DFT results

Formula & Case & Functional & Remark & Result \\
\hline
Y–In pair (neutral atoms, isolated) & ΔE = E_pair − ΣE_atom, lowest electronic state identified & scalar-relativistic Hartree-Fock & not checked against measurements & interaction energy at a separation of 1.3 Å 71.06 eV; interaction energy at a separation of 1.4 Å 49.75 eV; interaction energy at a separation of 1.5 Å 35.15 eV; interaction energy at a separation of 1.6 Å 25.03 eV; interaction energy at a separation of 1.8 Å 12.84 eV; interaction energy at a separation of 2 Å 6.571 eV \\
H–S pair (neutral atoms, isolated) & ΔE = E_pair − ΣE_atom, lowest electronic state identified & scalar-relativistic r2SCAN & not checked against measurements & interaction energy at a separation of 0.25 Å 269.4 eV; interaction energy at a separation of 0.3 Å 191.3 eV; interaction energy at a separation of 0.35 Å 141.2 eV; interaction energy at a separation of 0.4 Å 106.1 eV; interaction energy at a separation of 0.45 Å 80.19 eV; interaction energy at a separation of 0.5 Å 60.43 eV \\
Rh–W pair (neutral atoms, isolated) & ΔE = E_pair − ΣE_atom, lowest electronic state identified & scalar-relativistic ωB97M-V & not checked against measurements; lacks spin-orbit coupling, which matters here & interaction energy at a separation of 1.1 Å 136.1 eV; interaction energy at a separation of 1.2 Å 80.96 eV; interaction energy at a separation of 1.3 Å 47.11 eV; interaction energy at a separation of 1.4 Å 26.29 eV; interaction energy at a separation of 1.5 Å 13.61 eV; interaction energy at a separation of 1.6 Å 6.017 eV \\
H–Pt pair (neutral atoms, isolated) & ΔE = E_pair − ΣE_atom, lowest electronic state identified & scalar-relativistic Hartree-Fock & not checked against measurements; lacks spin-orbit coupling, which matters here & interaction energy at a separation of 1 Å 5.882 eV; interaction energy at a separation of 1.1 Å 2.224 eV; interaction energy at a separation of 1.2 Å 0.079 eV; interaction energy at a separation of 1.3 Å -1.125 eV \\
an isolated pair of neutral Cr and Se atoms & lowest electronic state found, relative to the separate atoms & scalar-relativistic ωB97M-V & not checked against measurements & interaction energy at a separation of 0.25 Å 8640.9 eV; interaction energy at a separation of 0.3 Å 5639.0 eV; interaction energy at a separation of 0.35 Å 3900.0 eV; interaction energy at a separation of 0.4 Å 2660.9 eV; interaction energy at a separation of 0.45 Å 1851.1 eV; interaction energy at a separation of 0.5 Å 1328.5 eV \\
Be–Os pair (neutral atoms, isolated) & ΔE = E_pair − ΣE_atom, lowest electronic state identified & scalar-relativistic r2SCAN & not checked against measurements; lacks spin-orbit coupling, which matters here & interaction energy at a separation of 1.3 Å 7.476 eV; interaction energy at a separation of 1.4 Å 3.521 eV; interaction energy at a separation of 1.5 Å 0.991 eV; interaction energy at a separation of 1.6 Å -0.592 eV; interaction energy at a separation of 1.8 Å -2.059 eV \\
an isolated pair of neutral As and Pb atoms & lowest electronic state found, relative to the separate atoms & scalar-relativistic PBE0 & not checked against measurements; lacks spin-orbit coupling, which matters here & interaction energy at a separation of 1.8 Å 4.433 eV; interaction energy at a separation of 2 Å -0.018 eV; interaction energy at a separation of 2.2 Å -1.687 eV \\
Kr–Lu pair (neutral atoms, isolated) & ΔE = E_pair − ΣE_atom, lowest electronic state identified & scalar-relativistic Hartree-Fock & not checked against measurements & interaction energy at a separation of 2.4 Å 2.019 eV; interaction energy at a separation of 2.6 Å 1.267 eV; interaction energy at a separation of 2.8 Å 0.837 eV; interaction energy at a separation of 3 Å 0.549 eV; interaction energy at a separation of 3.25 Å 0.331 eV; interaction energy at a separation of 3.5 Å 0.198 eV \\
an isolated pair of neutral Ar and Sn atoms & lowest electronic state found, relative to the separate atoms & scalar-relativistic PBE0 & not checked against measurements & interaction energy at a separation of 1.2 Å 71.51 eV; interaction energy at a separation of 1.3 Å 49.48 eV; interaction energy at a separation of 1.4 Å 34.11 eV; interaction energy at a separation of 1.5 Å 23.43 eV; interaction energy at a separation of 1.6 Å 16.07 eV; interaction energy at a separation of 1.8 Å 7.559 eV \\
an isolated pair of neutral Be and Co atoms & lowest electronic state found, relative to the separate atoms & scalar-relativistic PBE0 & not checked against measurements & interaction energy at a separation of 0.1 Å 7789.3 eV; interaction energy at a separation of 0.125 Å 5446.8 eV; interaction energy at a separation of 0.15 Å 3987.6 eV; interaction energy at a separation of 0.2 Å 2303.1 eV; interaction energy at a separation of 0.25 Å 1416.6 eV; interaction energy at a separation of 0.3 Å 917.7 eV \\
Na–Mg pair (neutral atoms, isolated) & ΔE = E_pair − ΣE_atom, lowest electronic state identified & scalar-relativistic CCSD(T) & not checked against measurements & interaction energy at a separation of 0.35 Å 907.2 eV; interaction energy at a separation of 0.4 Å 645.6 eV; interaction energy at a separation of 0.45 Å 475.7 eV; interaction energy at a separation of 0.5 Å 363.0 eV; interaction energy at a separation of 0.6 Å 234.5 eV; interaction energy at a separation of 0.7 Å 156.5 eV \\
Kr–In pair (neutral atoms, isolated) & ΔE = E_pair − ΣE_atom, lowest electronic state identified & scalar-relativistic MP2 & not checked against measurements & interaction energy at a separation of 2.6 Å 0.734 eV; interaction energy at a separation of 2.8 Å 0.346 eV; interaction energy at a separation of 3 Å 0.143 eV; interaction energy at a separation of 3.25 Å 0.024 eV; interaction energy at a separation of 3.5 Å -0.022 eV \\